Relaxed structures from a DFT study of an O vacancy near the interface of Al2O3 on GaN(0001)

They can include metastable forms and reference structures, such as a clean host or a free molecule. Learned potentials proposed many of the starting structures, and made any amorphous part.

A reaction's end (Al52Ga75H6N75O78, charge +2), relaxed in r2SCAN:
286
Lattice="11.4785 0 0 -0.4415 11.47 0 -0.3313 -0.3754 23.6772" pbc="T T T"
N 7.871 5.504 0.047
N 0.801 10.099 0.049
N 8.751 2.46 0.122
N 2.539 4.011 0.058
N 10.964 4.79 0.137
N 6.541 0.177 0.237
N 0.339 1.696 0.2
N 4.751 6.271 0.192
N 6.962 8.559 0.167
N 3.9 9.371 0.196
N 1.687 7.07 0.264
N 10.046 7.844 0.311
N 9.164 10.904 0.293
Ga 5.16 1.487 0.67
Ga 2.158 2.209 0.705
Ga 7.365 3.744 0.684
Ga 10.483 3.016 0.788
Ga 4.315 4.472 0.758
Ga 1.238 5.247 0.805
Ga 9.585 6.011 0.818
Ga 6.561 6.756 0.79
Ga 3.481 7.582 0.837
Ga 0.346 8.366 0.848
Ga 5.665 9.833 0.835
Ga 2.547 10.637 0.756
Ga 10.973 11.347 0.815
Ga 8.3 0.736 0.862
Ga 8.683 9.097 0.898
N 5.182 1.45 2.662
N 2.11 2.211 2.677
N 10.501 2.979 2.735
N 7.393 3.735 2.68
N 4.306 4.494 2.719
N 1.23 5.268 2.749
N 6.529 6.792 2.746
N 2.538 10.63 2.719
N 8.284 0.698 2.788
N 9.611 6.021 2.766
N 3.435 7.569 2.772
N 0.352 8.337 2.782
N 8.719 9.099 2.819
N 5.644 9.861 2.772
N 10.953 11.381 2.754
Ga 3.429 0.944 3.344
Ga 5.638 3.22 3.336
Ga 6.503 0.191 3.371
Ga 0.352 1.703 3.365
Ga 8.723 2.491 3.375
Ga 2.547 3.982 3.368
Ga 10.942 4.757 3.393
Ga 7.838 5.504 3.37
Ga 4.76 6.277 3.366
Ga 1.67 7.049 3.401
Ga 10.055 7.811 3.399
Ga 6.952 8.575 3.414
Ga 3.865 9.364 3.381
Ga 0.794 10.118 3.413
Ga 9.177 10.89 3.406
N 6.509 0.183 5.327
N 3.416 0.938 5.31
N 0.34 1.693 5.327
N 8.731 2.475 5.335
N 5.636 3.227 5.303
N 2.533 3.986 5.333
N 7.837 5.519 5.326
N 4.75 6.292 5.326
N 3.857 9.359 5.336
N 10.934 4.753 5.351
N 1.654 7.046 5.354
N 10.052 7.812 5.354
N 6.955 8.589 5.361
N 0.776 10.107 5.361
N 9.176 10.881 5.356
Ga 5.177 1.45 5.945
Ga 4.309 4.502 5.93
Ga 11.38 -0.084 5.994
Ga 8.283 0.684 5.954
Ga 2.095 2.201 5.971
Ga 10.501 2.965 5.974
Ga 7.397 3.74 5.956
Ga 1.215 5.265 5.987
Ga 9.6 6.027 5.967
Ga 6.52 6.798 5.959
Ga 3.422 7.57 5.954
Ga 0.333 8.322 5.993
Ga 8.732 9.093 5.98
Ga 5.624 9.869 5.962
Ga 2.536 10.632 5.977
N 8.288 0.671 7.913
N 5.162 1.451 7.903
N 2.084 2.194 7.943
N 10.507 2.95 7.943
N 7.399 3.741 7.919
N 4.304 4.513 7.887
N 9.587 6.024 7.925
N 6.523 6.816 7.916
N 3.41 7.577 7.914
N 8.738 9.088 7.94
N 5.614 9.879 7.921
N 2.517 10.629 7.938
N -0.094 -0.1 7.96
N 1.201 5.265 7.968
N 0.327 8.311 7.96
Ga 6.511 0.203 8.522
Ga 8.727 2.452 8.531
Ga 5.623 3.231 8.5
Ga 2.552 3.978 8.521
Ga 4.749 6.307 8.489
Ga 6.955 8.616 8.53
Ga 3.845 9.363 8.542
Ga 3.411 0.93 8.574
Ga 0.333 1.665 8.616
Ga 10.884 4.748 8.561
Ga 7.826 5.531 8.562
Ga 1.663 7.059 8.575
Ga 10.039 7.789 8.588
Ga 0.771 10.084 8.607
Ga 9.173 10.873 8.575
N 4.752 6.33 10.432
N 6.502 0.256 10.475
N 8.728 2.456 10.478
N 5.612 3.244 10.456
N 2.577 3.974 10.488
N 10.848 4.74 10.54
N 7.788 5.537 10.543
N 6.939 8.669 10.487
N 3.826 9.381 10.506
N 9.181 10.869 10.536
N 3.4 0.926 10.557
N 0.329 1.623 10.634
N 1.685 7.035 10.585
N 10.028 7.756 10.553
N 0.776 10.022 10.588
Ga 7.385 3.719 11.047
Ga 4.344 4.559 11.019
Ga 1.196 5.213 10.968
Ga 5.596 9.967 11.04
Ga 5.167 1.494 11.102
Ga 10.464 2.928 11.117
Ga 6.484 6.868 11.077
Ga 3.471 7.595 11.108
Ga 8.727 9.099 11.122
Ga 8.279 0.677 11.171
Ga 2.103 2.214 11.174
Ga 0.301 8.236 11.232
Ga 2.502 10.616 11.204
Ga 9.523 6.012 11.276
Ga -0.554 11.257 11.273
H 8.318 0.661 12.712
O 1.016 5.011 12.792
O 7.302 3.328 12.876
O 4.772 4.733 12.882
O 6.512 7.368 12.889
O 5.229 10.204 12.88
O 4.961 1.682 13.025
O 1.9 2.488 13.021
O 3.96 7.556 12.952
O 8.93 8.911 12.971
O 10.402 2.954 13.09
O 0.136 7.829 13.129
O -0.389 10.62 13.089
O 2.474 10.899 13.12
O 9.039 6.073 13.156
Al 5.314 8.591 13.648
Al 5.597 3.298 13.708
Al 0.516 3.574 13.745
Al 8.09 7.544 13.715
Al 4.541 -0.004 13.804
Al 8.743 2.876 13.862
Al 4.064 6.033 13.898
Al 0.815 6.38 13.875
Al 10.446 9.103 14.064
Al 0.994 10.957 14.222
Al 2.81 2.457 14.551
O 2.416 6.204 14.614
O 8.619 1.296 14.81
O -0.238 5.289 14.872
Al 9.396 5.696 14.949
O 6.765 8.581 14.935
O 4.108 3.613 14.974
O 4.251 9.356 15.038
O 9.537 7.652 15.107
O 5.687 0.18 15.19
O 0.51 0.705 15.158
O 3.352 0.883 15.164
O 6.573 3.002 15.21
O 8.942 3.992 15.166
O 0.672 9.465 15.192
Al 10.211 0.511 15.34
O 1.342 3.144 15.309
H 3.461 8.854 15.315
O 9.352 10.274 15.293
Al 6.996 1.297 15.54
O 4.773 6.514 15.454
O 7.489 5.933 15.559
Al 7.98 9.45 16
Al 6.366 7.187 16.186
Al 7.451 4.238 16.276
Al 2.81 6.617 16.302
Al 5.186 9.868 16.517
Al 4.537 0.963 16.596
Al 0.675 2.055 16.626
H 2.801 8.253 16.58
O 10.384 1.645 16.68
Al 4.351 4.061 16.706
Al 0.075 5.266 16.661
O 0.971 6.849 16.732
Al 0.875 8.775 16.819
O 6.889 10.575 16.81
O 9.858 5.813 16.927
Al 9.551 7.537 17.131
O 7.897 8.068 17.105
O 6.319 1.485 17.185
O 5.352 8.226 17.331
O 3.912 2.46 17.371
O 5.948 4.585 17.371
O 3.158 5.244 17.381
O 10.656 8.871 17.407
O 0.234 3.724 17.503
O 4.149 10.889 17.527
O 8.521 3.845 17.752
O 1.541 1.32 17.974
Al 9.55 2.462 17.965
Al 7.145 0.327 18.138
O 1.551 9.675 18.302
O 8.607 1.082 18.59
Al 9.088 5.323 18.741
Al 1.597 -0.086 19.043
O 9.675 7.15 19.005
Al 5.05 7.755 19.027
Al 3.439 2.367 19.104
Al 10.3 9.347 19.093
Al 5.915 4.698 19.228
O -0.584 11.036 19.205
O 4.644 6.059 19.335
O 10.597 2.224 19.396
Al 0.358 3.505 19.37
O 2.199 3.665 19.386
Al 2.921 5.353 19.35
O 1.631 6.633 19.425
O 8.71 10.107 19.372
Al 4.126 10.66 19.435
O 5.936 10.865 19.401
O 3.391 0.58 19.546
O 10.724 4.955 19.473
O 3.718 8.842 19.458
Al 9.933 0.518 19.657
O 4.912 3.287 19.71
O 7.564 5.204 19.723
Al 1.923 8.434 19.655
Al -0.219 6.668 19.866
O 6.47 8.128 19.94
Al 7.143 9.695 19.917
O 0.091 8.502 20.054
O 1.594 -0.33 21.07
O 6.774 2.091 21.34
O 0.546 3.627 21.298
O 3.065 5.163 21.282
O 9.361 0.648 21.376
O 3.957 10.628 21.351
O 3.415 2.277 21.474
O 5.817 4.814 21.531
O 2.017 8.615 21.478
Al 5.294 2.956 21.59
O 8.983 3.863 21.586
O 10.778 6.327 21.585
Al 3.131 0.448 21.686
Al 7.62 5.147 21.679
O 8.023 6.939 21.729
O 7.278 9.754 21.671
Al 2.253 3.655 21.84
O 4.826 7.649 21.757
O 10.05 9.276 21.755
Al 0.48 9.594 21.787
Al 8.378 2.145 21.921
Al 10.625 4.519 21.938
Al 6.625 8.075 21.913
Al 4.478 5.912 22.018
Al 3.644 8.995 22.02
Al 9.625 7.544 22.17
Al 8.794 10.499 22.155
H 6.25 -0.231 22.894
H -0.018 1.303 22.856
H 1.357 6.729 22.921
N 3.083 0.524 23.645
N 5.268 2.873 23.638

A reaction's end (Al52Ga75H6N75O78, charge +2), relaxed in r2SCAN:
286
Lattice="11.4785 0 0 -0.4415 11.47 0 -0.3313 -0.3754 23.6772" pbc="T T T"
N 7.879 5.506 0.043
N 8.759 2.46 0.11
N 2.541 4.014 0.051
N 10.969 4.792 0.141
N 0.81 10.102 0.059
N 6.551 0.178 0.239
N 0.346 1.697 0.2
N 4.763 6.27 0.187
N 6.978 8.562 0.168
N 3.919 9.373 0.213
N 1.697 7.071 0.267
N 10.059 7.844 0.317
N 9.173 10.907 0.295
Ga 5.169 1.49 0.67
Ga 2.164 2.212 0.704
Ga 7.373 3.745 0.677
Ga 4.321 4.471 0.749
Ga 10.487 3.015 0.785
Ga 1.245 5.248 0.806
Ga 9.59 6.013 0.821
Ga 6.571 6.757 0.788
Ga 3.492 7.58 0.837
Ga 5.683 9.835 0.845
Ga 2.558 10.638 0.761
Ga 10.982 11.348 0.819
Ga 8.31 0.739 0.861
Ga 0.358 8.367 0.854
Ga 8.697 9.099 0.901
N 5.187 1.448 2.662
N 2.113 2.211 2.676
N 10.504 2.978 2.733
N 7.399 3.733 2.675
N 4.309 4.491 2.713
N 6.534 6.79 2.746
N 2.543 10.629 2.723
N 8.29 0.698 2.787
N 1.233 5.267 2.75
N 9.615 6.02 2.769
N 3.44 7.566 2.772
N 0.357 8.336 2.787
N 8.726 9.098 2.823
N 5.652 9.859 2.779
N 10.957 11.38 2.757
Ga 3.433 0.944 3.343
Ga 5.642 3.22 3.332
Ga 6.508 0.191 3.371
Ga 0.355 1.703 3.365
Ga 8.727 2.49 3.376
Ga 2.551 3.981 3.366
Ga 10.945 4.754 3.394
Ga 7.842 5.501 3.369
Ga 4.764 6.274 3.362
Ga 1.674 7.047 3.403
Ga 10.059 7.809 3.402
Ga 6.959 8.571 3.417
Ga 3.871 9.362 3.38
Ga 0.798 10.117 3.414
Ga 9.181 10.889 3.408
N 6.511 0.181 5.326
N 3.415 0.935 5.309
N 0.338 1.69 5.327
N 8.731 2.471 5.336
N 5.636 3.225 5.298
N 2.531 3.983 5.331
N 7.839 5.513 5.326
N 4.748 6.287 5.322
N 3.857 9.355 5.335
N 10.933 4.749 5.353
N 1.653 7.042 5.355
N 10.052 7.807 5.359
N 6.958 8.583 5.364
N 0.774 10.104 5.362
N 9.176 10.876 5.359
Ga 5.177 1.448 5.941
Ga 4.307 4.497 5.927
Ga 11.379 -0.087 5.995
Ga 8.284 0.68 5.957
Ga 2.093 2.198 5.969
Ga 10.5 2.961 5.977
Ga 7.396 3.735 5.956
Ga 1.214 5.261 5.988
Ga 9.598 6.023 5.97
Ga 6.518 6.79 5.954
Ga 3.421 7.565 5.951
Ga 0.333 8.319 5.995
Ga 8.733 9.089 5.985
Ga 5.624 9.867 5.956
Ga 2.534 10.628 5.974
N 8.288 0.664 7.917
N 5.16 1.446 7.896
N 2.074 2.19 7.94
N 10.503 2.943 7.947
N 7.394 3.733 7.919
N 4.296 4.503 7.883
N 9.581 6.017 7.931
N 6.513 6.802 7.91
N 3.403 7.57 7.911
N 5.611 9.876 7.913
N 2.51 10.623 7.935
N -0.1 -0.106 7.963
N 1.195 5.261 7.971
N 0.323 8.308 7.963
N 8.736 9.081 7.95
Ga 6.507 0.2 8.522
Ga 8.722 2.446 8.535
Ga 5.615 3.224 8.502
Ga 2.545 3.971 8.521
Ga 4.738 6.296 8.486
Ga 6.943 8.601 8.512
Ga 3.841 9.358 8.53
Ga 3.407 0.927 8.563
Ga 0.326 1.656 8.62
Ga 10.88 4.741 8.566
Ga 7.817 5.522 8.562
Ga 1.657 7.055 8.576
Ga 10.041 7.781 8.592
Ga 0.765 10.081 8.61
Ga 9.172 10.869 8.585
N 4.726 6.315 10.427
N 6.497 0.253 10.471
N 3.388 0.923 10.532
N 8.721 2.446 10.48
N 5.6 3.236 10.454
N 2.561 3.965 10.489
N 10.84 4.732 10.546
N 7.772 5.529 10.544
N 6.916 8.641 10.464
N 3.823 9.375 10.488
N 0.315 1.604 10.644
N 1.67 7.034 10.591
N 10.03 7.749 10.568
N 0.767 10.018 10.601
N 9.182 10.855 10.559
Ga 7.371 3.704 11.047
Ga 4.33 4.544 11.026
Ga 1.188 5.208 10.974
Ga 5.597 9.954 11.02
Ga 5.148 1.484 11.116
Ga 10.456 2.917 11.125
Ga 6.452 6.851 11.076
Ga 3.46 7.596 11.099
Ga 8.691 9.075 11.071
Ga 8.267 0.671 11.181
Ga 2.095 2.202 11.165
Ga 0.304 8.236 11.248
Ga 2.508 10.615 11.181
Ga 9.507 6.001 11.27
Ga -0.549 11.24 11.306
H 8.332 0.657 12.724
O 1.02 5.032 12.801
O 5.285 10.197 12.847
O 7.288 3.302 12.872
O 4.742 4.724 12.894
O 6.407 7.318 12.891
O 3.896 7.586 12.943
O 8.792 8.87 12.929
O 4.894 1.684 13.002
O 1.859 2.466 13.009
O 10.393 2.958 13.094
O 9.016 6.075 13.149
O 2.502 10.88 13.066
O 0.133 7.88 13.201
O -0.327 10.559 13.201
Al 5.567 3.268 13.705
Al 7.97 7.481 13.718
Al 5.226 8.628 13.707
Al 4.57 -0.157 13.83
Al 0.504 3.588 13.753
Al 8.733 2.884 13.869
Al 4.072 6.069 13.87
Al 0.839 6.398 13.9
Al 10.255 9.089 13.926
Al 1.145 11.082 14.298
Al 2.799 2.415 14.521
O 2.439 6.207 14.63
O 8.601 1.313 14.84
O -0.215 5.285 14.873
Al 9.431 5.712 14.927
O 6.774 8.521 14.912
O 4.11 3.526 14.98
O 4.24 9.5 14.996
O 3.169 0.784 15.149
O 9.594 7.664 15.069
O 5.599 0.437 15.15
O 6.589 3.082 15.21
O 8.963 4.017 15.155
H 2.41 9.375 15.177
O 0.48 0.625 15.256
O 1.326 3.094 15.297
O 9.314 10.258 15.268
Al 10.183 0.507 15.378
O 4.779 6.518 15.446
O 1.459 9.586 15.389
O 7.519 5.971 15.525
Al 6.973 1.386 15.571
Al 7.901 9.476 15.975
Al 6.376 7.176 16.187
Al 7.475 4.279 16.261
Al 2.904 6.607 16.313
Al 5.038 9.761 16.539
Al 4.492 0.942 16.555
O 10.373 1.673 16.693
Al 0.674 2.053 16.661
Al 4.376 4.024 16.699
Al 0.102 5.277 16.666
O 1.018 6.844 16.711
O 6.757 10.562 16.737
O 9.881 5.855 16.912
H 2.92 8.155 16.882
Al 9.64 7.609 17.031
Al 1.1 8.726 16.969
O 7.966 8.111 17.082
O 6.319 1.524 17.216
O 3.894 2.431 17.349
O 10.818 8.905 17.332
O 5.964 4.614 17.357
O 3.193 5.209 17.382
O 5.383 8.175 17.357
O 0.274 3.74 17.503
O 4.123 10.896 17.537
O 8.534 3.877 17.736
O 1.544 1.353 18.047
Al 9.498 2.454 17.975
Al 7.106 0.296 18.099
O 1.632 9.699 18.423
O 8.594 1.03 18.554
Al 9.11 5.379 18.7
O 9.755 7.246 18.959
Al 1.607 -0.075 19.108
Al 3.414 2.358 19.078
Al 5.079 7.738 19.062
Al 10.335 9.304 19.055
Al 5.932 4.699 19.223
O -0.572 11.018 19.198
Al 2.942 5.342 19.347
O 8.738 10.08 19.334
O 10.563 2.232 19.389
Al 0.346 3.51 19.363
O 2.196 3.67 19.406
O 10.732 4.993 19.44
O 4.659 6.052 19.35
O 1.663 6.645 19.431
O 5.945 10.831 19.387
O 3.768 8.835 19.506
Al 4.132 10.662 19.453
Al 9.93 0.489 19.631
O 3.407 0.59 19.58
O 4.899 3.296 19.686
O 7.588 5.238 19.699
Al 1.975 8.43 19.729
Al -0.186 6.685 19.868
O 6.513 8.108 19.946
Al 7.175 9.681 19.902
O 0.13 8.515 20.085
O 1.598 -0.314 21.093
O 6.781 2.101 21.321
O 0.539 3.634 21.29
O 3.075 5.17 21.285
O 9.362 0.64 21.355
O 3.974 10.639 21.37
O 3.428 2.289 21.493
O 5.836 4.813 21.511
O 2.043 8.623 21.526
Al 5.294 2.957 21.573
O 8.991 3.867 21.579
O 10.789 6.329 21.579
Al 3.148 0.461 21.696
Al 7.636 5.153 21.668
O 8.048 6.939 21.732
O 7.298 9.755 21.659
Al 2.254 3.662 21.826
O 4.852 7.651 21.763
O 10.063 9.279 21.768
Al 0.487 9.599 21.797
Al 8.385 2.143 21.906
Al 10.627 4.523 21.946
Al 6.651 8.077 21.914
Al 4.496 5.912 22.013
Al 3.679 9.004 22.041
Al 9.645 7.549 22.177
Al 8.808 10.502 22.156
H 6.258 -0.233 22.896
H -0.011 1.301 22.855
H 1.367 6.731 22.925
N 5.278 2.874 23.633
N 3.093 0.527 23.653

A reaction's end (Al52Ga75H6N75O78, charge +2), relaxed in r2SCAN:
286
Lattice="11.4785 0 0 -0.4415 11.47 0 -0.3313 -0.3754 23.6772" pbc="T T T"
N 2.541 4.001 0.048
N 0.794 10.085 0.039
N 8.753 2.452 0.124
N 10.965 4.78 0.132
N 7.871 5.497 0.051
N 6.539 0.169 0.235
N 0.339 1.687 0.195
N 4.75 6.266 0.196
N 6.956 8.552 0.168
N 3.897 9.363 0.197
N 1.687 7.06 0.264
N 10.041 7.84 0.313
N 9.163 10.893 0.279
Ga 5.159 1.478 0.67
Ga 2.156 2.202 0.703
Ga 7.368 3.736 0.69
Ga 10.485 3.008 0.788
Ga 4.313 4.465 0.758
Ga 1.238 5.237 0.801
Ga 9.588 6.002 0.819
Ga 6.561 6.748 0.795
Ga 3.478 7.573 0.842
Ga 0.344 8.354 0.847
Ga 5.662 9.827 0.838
Ga 2.541 10.628 0.754
Ga 10.971 11.337 0.807
Ga 8.301 0.726 0.859
Ga 8.678 9.091 0.899
N 5.183 1.441 2.659
N 2.111 2.203 2.672
N 10.503 2.97 2.733
N 7.395 3.726 2.679
N 4.307 4.485 2.716
N 1.232 5.258 2.745
N 6.531 6.783 2.748
N 2.538 10.62 2.714
N 10.954 11.37 2.745
N 8.287 0.688 2.783
N 9.613 6.012 2.765
N 3.436 7.56 2.773
N 0.353 8.327 2.779
N 8.719 9.09 2.818
N 5.644 9.851 2.772
Ga 3.43 0.935 3.341
Ga 5.639 3.211 3.336
Ga 6.505 0.181 3.369
Ga 0.354 1.693 3.362
Ga 8.726 2.481 3.373
Ga 2.549 3.973 3.367
Ga 10.945 4.747 3.393
Ga 7.841 5.495 3.372
Ga 4.762 6.268 3.369
Ga 1.67 7.039 3.403
Ga 10.056 7.802 3.399
Ga 6.953 8.566 3.417
Ga 3.866 9.355 3.382
Ga 0.793 10.108 3.41
Ga 9.179 10.88 3.405
N 6.513 0.172 5.321
N 3.419 0.927 5.302
N 0.343 1.683 5.321
N 8.733 2.465 5.329
N 5.64 3.218 5.298
N 2.536 3.977 5.33
N 10.938 4.744 5.349
N 7.842 5.509 5.324
N 4.754 6.282 5.326
N 3.861 9.347 5.335
N 1.658 7.036 5.354
N 10.056 7.802 5.352
N 6.96 8.578 5.361
N 0.778 10.095 5.355
N 9.181 10.87 5.351
Ga 5.181 1.44 5.937
Ga 4.313 4.491 5.931
Ga 11.384 -0.094 5.992
Ga 8.287 0.673 5.952
Ga 2.099 2.191 5.968
Ga 10.503 2.954 5.97
Ga 7.402 3.731 5.957
Ga 1.219 5.255 5.988
Ga 9.603 6.019 5.969
Ga 6.526 6.786 5.961
Ga 3.425 7.558 5.957
Ga 0.337 8.311 5.996
Ga 8.738 9.083 5.982
Ga 5.63 9.859 5.962
Ga 2.538 10.62 5.971
N 8.295 0.659 7.905
N 5.169 1.439 7.887
N 2.089 2.185 7.937
N 10.509 2.94 7.935
N 7.405 3.732 7.916
N 4.309 4.5 7.886
N 9.591 6.017 7.925
N 6.531 6.802 7.916
N 3.416 7.562 7.918
N 8.749 9.078 7.939
N 5.624 9.867 7.919
N 2.521 10.614 7.925
N -0.088 -0.111 7.953
N 1.205 5.254 7.969
N 0.334 8.299 7.962
Ga 6.517 0.197 8.52
Ga 8.73 2.438 8.528
Ga 5.629 3.214 8.498
Ga 2.557 3.968 8.52
Ga 4.76 6.292 8.492
Ga 6.968 8.602 8.529
Ga 3.851 9.355 8.533
Ga 3.421 0.914 8.56
Ga 0.335 1.655 8.607
Ga 10.885 4.738 8.557
Ga 7.834 5.519 8.57
Ga 1.667 7.047 8.583
Ga 10.048 7.781 8.597
Ga 0.777 10.075 8.609
Ga 9.18 10.865 8.579
N 5.62 3.222 10.446
N 4.768 6.309 10.437
N 6.508 0.252 10.463
N 3.408 0.903 10.526
N 8.728 2.437 10.472
N 2.581 3.963 10.493
N 10.844 4.73 10.53
N 6.961 8.65 10.484
N 3.837 9.373 10.492
N 9.194 10.865 10.535
N 0.33 1.62 10.619
N 7.801 5.524 10.555
N 1.692 7.018 10.604
N 10.041 7.75 10.564
N 0.783 10.015 10.584
Ga 7.388 3.7 11.043
Ga 4.36 4.531 11.011
Ga 1.189 5.191 10.972
Ga 5.618 9.953 11.006
Ga 5.161 1.473 11.132
Ga 2.119 2.183 11.128
Ga 10.457 2.917 11.106
Ga 6.5 6.859 11.094
Ga 3.489 7.591 11.084
Ga 8.745 9.099 11.128
Ga 8.279 0.662 11.181
Ga 2.511 10.605 11.205
Ga 9.534 6.01 11.288
Ga 0.313 8.238 11.251
Ga -0.54 11.257 11.283
H 8.322 0.622 12.721
O 0.926 4.959 12.795
O 5.323 10.192 12.833
O 7.317 3.314 12.87
O 4.803 4.693 12.887
O 6.538 7.351 12.907
O 4.024 7.565 12.916
O 4.896 1.7 13.001
O 1.91 2.398 12.983
O 8.964 8.954 12.987
O 10.395 2.938 13.088
O 0.167 7.849 13.148
O -0.341 10.681 13.099
O 2.494 10.854 13.102
O 9.085 6.121 13.185
Al 5.602 3.244 13.703
Al 0.561 3.442 13.671
Al 8.116 7.588 13.729
Al 5.343 8.629 13.696
Al 4.151 6.045 13.806
Al 0.891 6.378 13.839
Al 8.744 2.941 13.895
Al 4.126 11.18 13.886
Al 10.475 9.2 14.08
H 2.645 8.361 14.23
Al 1.046 11.109 14.28
Al 2.836 2.377 14.509
O 2.509 6.011 14.524
H 1.992 8.55 14.513
O 8.574 1.363 14.836
O 6.825 8.536 14.93
O 4.162 3.452 15.012
O -0.155 5.531 14.986
Al 9.493 5.776 14.966
O 4.362 9.526 14.981
O 0.417 0.827 15.116
O 5.558 0.482 15.156
O 3.106 0.749 15.206
O 6.64 3.12 15.207
O 9.019 4.081 15.173
O 9.525 7.714 15.163
O 1.376 3.169 15.255
O 0.545 9.64 15.26
O 9.299 10.352 15.334
Al 10.154 0.594 15.361
O 4.768 6.548 15.426
Al 6.95 1.412 15.571
O 7.54 5.982 15.665
Al 7.93 9.505 16.002
Al 3.012 6.472 16.161
Al 6.393 7.218 16.212
Al 7.497 4.297 16.29
Al 5.062 9.792 16.545
Al 4.434 0.934 16.56
Al 0.663 2.131 16.6
O 10.357 1.771 16.675
Al 4.389 3.944 16.731
Al 0.218 5.406 16.713
O 1.37 7.138 16.681
Al 0.779 8.925 16.843
O 6.746 10.57 16.762
O 9.992 5.906 17.033
Al 9.488 7.584 17.145
O 6.31 1.546 17.219
O 7.845 8.145 17.164
O 3.198 5.18 17.343
O 5.242 8.152 17.329
O 3.871 2.397 17.422
O 5.951 4.57 17.385
O 0.366 3.842 17.509
O 10.62 8.868 17.474
O 4.099 10.89 17.531
O 8.547 3.909 17.761
O 1.441 1.318 17.964
Al 9.478 2.466 17.985
Al 7.089 0.321 18.106
O 1.562 9.699 18.285
O 8.581 1.048 18.56
Al 9.105 5.357 18.782
Al 1.554 -0.067 19.043
O 9.641 7.201 19.096
Al 5.027 7.731 19.061
Al 3.472 2.359 19.179
Al 5.926 4.693 19.23
Al 10.235 9.296 19.183
O -0.612 10.997 19.243
O 4.629 6.038 19.341
O 10.565 2.24 19.377
Al 0.362 3.504 19.356
O 2.217 3.648 19.419
Al 2.917 5.334 19.356
O 1.605 6.603 19.398
O 3.695 8.831 19.437
O 8.665 10.119 19.381
Al 4.088 10.659 19.43
O 5.895 10.866 19.39
O 10.716 4.958 19.522
Al 9.911 0.508 19.642
O 3.347 0.571 19.55
Al 1.913 8.419 19.638
O 4.941 3.281 19.725
O 7.563 5.213 19.739
Al -0.224 6.667 19.907
O 6.459 8.13 19.932
Al 7.101 9.71 19.924
O 0.113 8.495 20.063
O 1.137 11.134 21.083
O 6.779 2.08 21.346
O 0.542 3.605 21.294
O 3.055 5.168 21.286
O 3.941 10.616 21.341
O 9.353 0.647 21.366
O 3.422 2.267 21.453
O 5.814 4.812 21.545
O 2.022 8.596 21.467
Al 5.309 2.953 21.609
O 8.977 3.86 21.591
O 10.785 6.329 21.616
Al 3.118 0.436 21.689
Al 7.615 5.144 21.696
O 8.012 6.937 21.736
O 4.819 7.643 21.744
O 10.03 9.264 21.714
O 7.251 9.758 21.676
Al 2.249 3.648 21.828
Al 0.484 9.581 21.782
Al 8.382 2.141 21.926
Al 10.624 4.509 21.93
Al 6.618 8.073 21.921
Al 4.472 5.906 22.026
Al 3.637 8.986 22.026
Al 8.781 10.496 22.141
Al 9.612 7.538 22.176
H 6.25 -0.24 22.892
H -0.018 1.296 22.851
H 1.358 6.721 22.921
N 3.082 0.517 23.642
N 5.268 2.865 23.639
